{"formula": "ferroelectric orthorhombic HfO2", "case": "migration of the Ti interstitial, path: the lowest for long-range travel along one line, charge +2", "xc": "GGA-PBEsol", "remark": "depends on the cell's size; a change of spin could lower the barrier; the supercell may bias an open shell's anisotropy; not checked against measurements", "lowest principal component of the activation elastic dipole tensor, transition state minus the orientation average of the ground state (positive if the crystal expands) [eV]": -15.9, "second-largest eigenvalue of the migration dipole tensor P_sad − ⟨Pgs⟩, ground state averaged over its orientations, positive sign for dilation [eV]": -3.1, "largest principal value of the saddle-point elastic dipole tensor relative to the orientationally averaged ground-state dipole tensor (positive for lattice expansion) [eV]": 13.6}
{"formula": "amorphous In-Ga-Zn oxide (In:Ga:Zn = 3:1:2)", "case": "Ga atom (bonded to 4 O; 3.88 Å from the defect) at an O vacancy (charge 0; the missing O was bonded to 3 In; nearest metals In at 1.8 Å, In at 1.8 Å, In at 2.1 Å, Ga at 3.6 Å and Zn at 3.7 Å)", "xc": "HSE06 on r2SCAN geometries", "remark": "such values missed their lab check; a learned potential made the glass", "nuclear quadrupole coupling constant C_Q of ⁷¹Ga [MHz]": -17.8}
{"formula": "zinc-blende BP", "sg": "F-43m, no. 216", "case": "Sn on the B site, Δμi = 0 for all elements, relative to the elemental phases", "xc": "rev-vdW-DF2 with HSE06 band edges", "remark": "not converged with the cell's size; not checked against measurements", "E_form (EF at midgap) [eV]": 4.93, "most stable charge state with the Fermi level at midgap [e]": 1}
{"formula": "zircon (ZrSiO4)", "case": "Au on the Si site", "xc": "HSE", "closest gold–oxygen distance, charge state -2 [Å]": 1.92, "off-center displacement of Au (charge state -2) [Å]": 0.69, "closest gold–oxygen distance, charge state -3 [Å]": 1.93, "off-center displacement of Au (charge state -3) [Å]": 0.89}
{"formula": "dipolar dissociation (DD) channel e⁻ + GeH2(NH2) → H⁻ + [GeH(NH2)]⁺ + e⁻ (gas phase)", "xc": "ωB97M-V//ωB97X-D3(BJ)", "remark": "not checked against measurements", "thermochemical reaction threshold ΔE(0 K) [eV]": 9.58}
{"formula": "amorphous Ga-Zn oxide (Ga:Zn = 5:1)", "case": "O atom (bonded to 3 Ga; 3.00 Å from the defect) at interstitial H (charge -1; as a hydroxyl; nearest metals Ga at 2.5 Å, Ga at 2.6 Å, Ga at 2.6 Å, Ga at 2.7 Å and Ga at 2.8 Å)", "xc": "r²SCAN", "remark": "not checked against measurements; a learned potential made the glass; metals trap two of the electrons, and in HSE06 such forms are almost never as stable as charge +1; without the cell's charged background, about 0.2 eV higher per unit of positive charge; with the core hole its sign may differ", "initial-state contribution to the O 1s binding energy shift from the average over O atoms in the defect-free film [eV]": 0.92, "initial-state O 1s core-level binding energy shift relative to the same atom in the defect-free structure [eV]": 0.34}
{"formula": "reaction SbF2(g) → SbF(g) + F(g)", "xc": "PBE0-D3(BJ)//ωB97X-D3(BJ)", "remark": "not checked against measurements", "bond dissociation energy D_0 [eV]": 4.40}
{"formula": "gaseous MnF", "xc": "PBE0-D3(BJ)", "energy of the broken-symmetry quintet relative to the septet [kJ/mol]": 64.5}
{"formula": "the gas-phase reaction GaH3 → GaH + H2", "xc": "r2SCAN-D4//PBE0-D3(BJ)", "remark": "not checked against measurements", "298 K reaction enthalpy [kJ mol⁻¹]": 84.5}
{"formula": "the reaction MoCpN(CO)2* → MoCp(CO)2* + N* on Mo(110)", "xc": "harmonic transition-state theory on r2SCAN+rVV10//rev-vdW-DF2", "remark": "the same calculation in rev-vdW-DF2 missed its lab check on barriers; the saddle has no imaginary mode on a rigid slab", "log10(kf/s⁻¹) at 200 °C": 3.6, "log10(kf/s⁻¹) at 300 °C": 5.3, "log10(kf/s⁻¹) at 400 °C": 6.6, "log10 of the reverse rate constant in s⁻¹ at 300 °C, per site at unit coverages": 6.2}
{"formula": "gaseous ClO3⁺", "case": "singlet, cation of: chlorine trioxide", "xc": "ωB97X-D3(BJ)", "harmonic frequency 1 of 6 (lowest to highest) [1/cm]": 490, "harmonic frequency 2 of 6 (lowest to highest) [1/cm]": 548, "harmonic frequency 3 of 6 (lowest to highest) [1/cm]": 548, "harmonic frequency 4 of 6 (lowest to highest) [1/cm]": 1089, "harmonic frequency 5 of 6 (lowest to highest) [1/cm]": 1416, "harmonic frequency 6 of 6 (lowest to highest) [1/cm]": 1417}
{"formula": "gaseous nBuSH", "case": "name: 1-butanethiol", "xc": "binary-encounter-Bethe (BEB) theory on Hartree-Fock orbitals with an ωB97M-V threshold", "remark": "not checked against measurements", "Maxwellian EII rate coefficient at kT_e = 2 eV [m³/s]": 3.7e-16, "Maxwellian EII rate coefficient at kT_e = 3 eV [m³/s]": 2.9e-15, "Maxwellian EII rate coefficient at kT_e = 5 eV [m³/s]": 1.9e-14, "Maxwellian EII rate coefficient at kT_e = 10 eV [m³/s]": 1e-13}